DFT results

formula	symmetry	system	method	remark	result
3C-carborundum	-	complex formed by a P dopant on a Si site and H in an interstitial position, in its lowest form at each charge	HSE06	the pair may not be bound; not checked against measurements	CTL (+2/0) referenced to the valence band edge, cell volume changed hydrostatically by -1.5% 1.345 eV; CTL (+2/0) referenced to the valence band edge, cell volume changed hydrostatically by +1.5% 1.348 eV; E$_{v}$-referenced +2/0 charge-state transition energy at -2% biaxial strain in the (001) plane, most favourable orientation 1.282 eV; E$_{v}$-referenced +2/0 charge-state transition energy at +2% biaxial strain in the (001) plane, most favourable orientation 1.222 eV; defect level E(+2/0) − E$_{v}$ in the most stable orientation, uniaxially stressed along [110] to -1% strain 1.288 eV; defect level E(+2/0) − E$_{v}$ in the most stable orientation, uniaxially stressed along [110] to +1% strain 1.320 eV
GaN (gallium mononitride)	-	complex formed by a Ge dopant on a Ga site and a vacant Ga site, in its lowest form at each charge	HSE06	not checked against measurements	CTL (-1/-2) referenced to the valence band edge, cell volume changed hydrostatically by -1.5% 1.912 eV; CTL (-1/-2) referenced to the valence band edge, cell volume changed hydrostatically by +1.5% 1.882 eV; Fermi level above E$_{V}$ at which the stable charge state changes between -1 and -2, with -2% biaxial strain in the (001) plane 1.796 eV; Fermi level above E$_{V}$ at which the stable charge state changes between -1 and -2, with +2% biaxial strain in the (001) plane 1.821 eV; defect level E(-1/-2) − E$_{v}$ in the most stable orientation, uniaxially stressed along [100] to -1% strain 1.846 eV; defect level E(-1/-2) − E$_{v}$ in the most stable orientation, uniaxially stressed along [100] to +1% strain 1.874 eV
low quartz (silicon(IV) oxide)	-	Zn dopant on a Si site, in its lowest form at each charge	HSE06	the supercell may bias an open shell's anisotropy; not checked against measurements	CTL (-1/-2) referenced to the valence band edge, cell volume changed hydrostatically by -1.5% 3.204 eV; CTL (-1/-2) referenced to the valence band edge, cell volume changed hydrostatically by +1.5% 3.198 eV; Fermi level above E$_{V}$ at which the stable charge state changes between -1 and -2, with -2% biaxial strain in the (001) plane 3.225 eV; defect level E(-1/-2) − E$_{v}$ in the most stable orientation, uniaxially stressed along [100] to -1% strain 3.201 eV; defect level E(-1/-2) − E$_{v}$ in the most stable orientation, uniaxially stressed along [100] to +1% strain 3.179 eV
monoclinic InGaZnO$_{4}$ (indium gallium zinc oxide)	No. 10	complex formed by a F dopant on an O site and a N dopant on an O site, with its cations ordered, in its lowest form at each charge	HSE06	the pair may not be bound; the supercell may bias an open shell's anisotropy; its two charges lie on unlike sites or axes; not checked against measurements	CTL (+3/+1) referenced to the valence band edge, cell volume changed hydrostatically by -1.5% 0.436 eV; CTL (+3/+1) referenced to the valence band edge, cell volume changed hydrostatically by +1.5% 0.632 eV; Fermi level above E$_{V}$ at which the stable charge state changes between +3 and +1, with -2% biaxial strain in the (001) plane 0.601 eV; Fermi level above E$_{V}$ at which the stable charge state changes between +3 and +1, with +2% biaxial strain in the (001) plane 0.517 eV; defect level E(+3/+1) − E$_{v}$, uniaxially stressed along [100] to -1% strain 0.531 eV; defect level E(+3/+1) − E$_{v}$, uniaxially stressed along [100] to +1% strain 0.541 eV
α-aluminum(III) oxide	-	complex formed by a Ge dopant on an Al site and a vacant O site, in its lowest form at each charge	HSE06	the supercell may bias an open shell's anisotropy; not checked against measurements	CTL (0/-1) referenced to the valence band edge, cell volume changed hydrostatically by -1.5% 6.111 eV; CTL (0/-1) referenced to the valence band edge, cell volume changed hydrostatically by +1.5% 5.925 eV; Fermi level above E$_{V}$ at which the stable charge state changes between 0 and -1, with +2% biaxial strain in the (001) plane 5.580 eV; defect level E(0/-1) − E$_{v}$ in the most stable orientation, uniaxially stressed along [100] to -1% strain 6.081 eV; defect level E(0/-1) − E$_{v}$ in the most stable orientation, uniaxially stressed along [100] to +1% strain 5.947 eV
AlN (aluminium nitride)	-	As dopant on an Al site, in its lowest form at each charge	HSE06	not checked against measurements	CTL (0/-2) referenced to the valence band edge, cell volume changed hydrostatically by -1.5% 4.636 eV; CTL (0/-2) referenced to the valence band edge, cell volume changed hydrostatically by +1.5% 4.498 eV; Fermi level above E$_{V}$ at which the stable charge state changes between 0 and -2, with -2% biaxial strain in the (001) plane 4.890 eV; Fermi level above E$_{V}$ at which the stable charge state changes between 0 and -2, with +2% biaxial strain in the (001) plane 4.188 eV; defect level E(0/-2) − E$_{v}$ in the most stable orientation, uniaxially stressed along [100] to -1% strain 4.613 eV; defect level E(0/-2) − E$_{v}$ in the most stable orientation, uniaxially stressed along [100] to +1% strain 4.490 eV
β-Si3N4	P63/m	interstitial O next to interstitial O, in its lowest form at each charge	HSE06	the supercell may bias an open shell's anisotropy; not checked against measurements	CTL (0/-1) referenced to the valence band edge, cell volume changed hydrostatically by -1.5% 1.924 eV; CTL (0/-1) referenced to the valence band edge, cell volume changed hydrostatically by +1.5% 1.977 eV; Fermi level above E$_{V}$ at which the stable charge state changes between 0 and -1, with -2% biaxial strain in the (001) plane 2.052 eV; Fermi level above E$_{V}$ at which the stable charge state changes between 0 and -1, with +2% biaxial strain in the (001) plane 1.900 eV; defect level E(0/-1) − E$_{v}$ in the most stable orientation, uniaxially stressed along [100] to -1% strain 1.972 eV; defect level E(0/-1) − E$_{v}$ in the most stable orientation, uniaxially stressed along [100] to +1% strain 1.911 eV
MgO (magnesium monoxide)	-	complex formed by a B dopant on a Mg site and a vacant Mg site, in its lowest form at each charge	HSE06	the supercell may bias an open shell's anisotropy; not checked against measurements	CTL (0/-1) referenced to the valence band edge, cell volume changed hydrostatically by -1.5% 0.652 eV; CTL (0/-1) referenced to the valence band edge, cell volume changed hydrostatically by +1.5% 0.640 eV; E$_{v}$-referenced 0/-1 charge-state transition energy at -2% biaxial strain in the (001) plane, most favourable orientation 0.551 eV; defect level E(0/-1) − E$_{v}$ in the most stable orientation, uniaxially stressed along [110] to -1% strain 0.606 eV; defect level E(0/-1) − E$_{v}$ in the most stable orientation, uniaxially stressed along [110] to +1% strain 0.593 eV
beta-Ga2O3	C2/m	Ni on Ga's site, in its lowest form at each charge	HSE06	the supercell may bias an open shell's anisotropy; not checked against measurements	CTL (+1/0) referenced to the valence band edge, cell volume changed hydrostatically by -1.5% 1.080 eV; CTL (+1/0) referenced to the valence band edge, cell volume changed hydrostatically by +1.5% 0.986 eV; Fermi level above E$_{V}$ at which the stable charge state changes between +1 and 0, with -2% biaxial strain in the (001) plane 1.134 eV; Fermi level above E$_{V}$ at which the stable charge state changes between +1 and 0, with +2% biaxial strain in the (001) plane 0.841 eV; defect level E(+1/0) − E$_{v}$, uniaxially stressed along [100] to -1% strain 1.029 eV; defect level E(+1/0) − E$_{v}$, uniaxially stressed along [100] to +1% strain 1.028 eV
diamond cubic Si	Fd-3m	Ag on Si's site, in its lowest form at each charge	HSE06	the spin is unsure	CTL (+1/0) referenced to the valence band edge, cell volume changed hydrostatically by -1.5% 0.297 eV; CTL (+1/0) referenced to the valence band edge, cell volume changed hydrostatically by +1.5% 0.299 eV; E$_{v}$-referenced +1/0 charge-state transition energy at -2% biaxial strain in the (001) plane, most favourable orientation 0.029 eV; E$_{v}$-referenced +1/0 charge-state transition energy at +2% biaxial strain in the (001) plane, most favourable orientation 0.099 eV; defect level E(+1/0) − E$_{v}$ in the most stable orientation, uniaxially stressed along [110] to -1% strain 0.289 eV
monoclinic ordered Hf$_{0.5}$Zr$_{0.5}$O$_{2}$	No. 7	complex formed by an Al dopant on a Zr site and a vacant O site, an ordered alloy, in its lowest form at each charge	HSE06	the supercell may bias an open shell's anisotropy; not checked against measurements	CTL (0/-1) referenced to the valence band edge, cell volume changed hydrostatically by -1.5% 4.390 eV; CTL (0/-1) referenced to the valence band edge, cell volume changed hydrostatically by +1.5% 4.355 eV; Fermi level above E$_{V}$ at which the stable charge state changes between 0 and -1, with -2% biaxial strain in the (001) plane 4.345 eV; Fermi level above E$_{V}$ at which the stable charge state changes between 0 and -1, with +2% biaxial strain in the (001) plane 4.381 eV; defect level E(0/-1) − E$_{v}$, uniaxially stressed along [100] to -1% strain 4.351 eV; defect level E(0/-1) − E$_{v}$, uniaxially stressed along [100] to +1% strain 4.390 eV
cubic yttrium sesquioxide	No. 206	complex formed by a Si dopant on an Y site and H in an interstitial position, in its lowest form at each charge	HSE06	its two charges lie on unlike sites or axes; not checked against measurements	CTL (+2/0) referenced to the valence band edge, cell volume changed hydrostatically by -1.5% 3.672 eV; CTL (+2/0) referenced to the valence band edge, cell volume changed hydrostatically by +1.5% 3.534 eV; E$_{v}$-referenced +2/0 charge-state transition energy at -2% biaxial strain in the (001) plane, most favourable orientation 3.700 eV; E$_{v}$-referenced +2/0 charge-state transition energy at +2% biaxial strain in the (001) plane, most favourable orientation 3.500 eV; defect level E(+2/0) − E$_{v}$ in the most stable orientation, uniaxially stressed along [110] to -1% strain 3.618 eV; defect level E(+2/0) − E$_{v}$ in the most stable orientation, uniaxially stressed along [110] to +1% strain 3.576 eV
rutile germanium(IV) oxide	-	complex formed by a N dopant on an O site and H in an interstitial position, in its lowest form at each charge	HSE06	the supercell may bias an open shell's anisotropy; not checked against measurements	CTL (+1/0) referenced to the valence band edge, cell volume changed hydrostatically by -1.5% 0.353 eV; CTL (+1/0) referenced to the valence band edge, cell volume changed hydrostatically by +1.5% 0.430 eV; Fermi level above E$_{V}$ at which the stable charge state changes between +1 and 0, with -2% biaxial strain in the (001) plane 0.352 eV; Fermi level above E$_{V}$ at which the stable charge state changes between +1 and 0, with +2% biaxial strain in the (001) plane 0.457 eV; defect level E(+1/0) − E$_{v}$ in the most stable orientation, uniaxially stressed along [100] to -1% strain 0.397 eV; defect level E(+1/0) − E$_{v}$ in the most stable orientation, uniaxially stressed along [100] to +1% strain 0.409 eV
monoclinic hafnium(IV) oxide	-	complex formed by a F dopant on an O site and a N dopant on an O site, in its lowest form at each charge	HSE06	the pair may not be bound; the supercell may bias an open shell's anisotropy; its two charges lie on unlike sites or axes; not checked against measurements	CTL (+3/0) referenced to the valence band edge, cell volume changed hydrostatically by -1.5% 1.486 eV; CTL (+3/0) referenced to the valence band edge, cell volume changed hydrostatically by +1.5% 1.522 eV; Fermi level above E$_{V}$ at which the stable charge state changes between +3 and 0, with -2% biaxial strain in the (001) plane 1.553 eV; Fermi level above E$_{V}$ at which the stable charge state changes between +3 and 0, with +2% biaxial strain in the (001) plane 1.518 eV; defect level E(+3/0) − E$_{v}$, uniaxially stressed along [100] to -1% strain 1.521 eV; defect level E(+3/0) − E$_{v}$, uniaxially stressed along [100] to +1% strain 1.476 eV
monoclinic zirconium(IV) oxide	No. 14	Pt dopant on a Zr site, in its lowest form at each charge	HSE06	the supercell may bias an open shell's anisotropy; not checked against measurements	CTL (+1/0) referenced to the valence band edge, cell volume changed hydrostatically by -1.5% 0.848 eV; CTL (+1/0) referenced to the valence band edge, cell volume changed hydrostatically by +1.5% 0.908 eV; Fermi level above E$_{V}$ at which the stable charge state changes between +1 and 0, with -2% biaxial strain in the (001) plane 1.037 eV; Fermi level above E$_{V}$ at which the stable charge state changes between +1 and 0, with +2% biaxial strain in the (001) plane 0.812 eV; defect level E(+1/0) − E$_{v}$, uniaxially stressed along [100] to -1% strain 0.895 eV; defect level E(+1/0) − E$_{v}$, uniaxially stressed along [100] to +1% strain 0.849 eV
C	Fd-3m	In on C's site, in its lowest form at each charge	HSE06	-	CTL (0/-1) referenced to the valence band edge, cell volume changed hydrostatically by -1.5% 1.654 eV; CTL (0/-1) referenced to the valence band edge, cell volume changed hydrostatically by +1.5% 1.623 eV; E$_{v}$-referenced 0/-1 charge-state transition energy at -2% biaxial strain in the (001) plane, most favourable orientation 1.609 eV; E$_{v}$-referenced 0/-1 charge-state transition energy at +2% biaxial strain in the (001) plane, most favourable orientation 1.438 eV; defect level E(0/-1) − E$_{v}$ in the most stable orientation, uniaxially stressed along [110] to -1% strain 1.653 eV; defect level E(0/-1) − E$_{v}$ in the most stable orientation, uniaxially stressed along [110] to +1% strain 1.605 eV